DFT results

Cu (space group Fm-3m), substitutional W-P pair (both on Cu sites), 108-site supercell, 3.62 Å apart, on lattice sites 3.57 Å apart, sharing 4 host neighbours
functional: r2SCAN meta-GGA
shortest P-Cu distance: 2.52 Å
displacement of P off the lattice site: 0.01 Å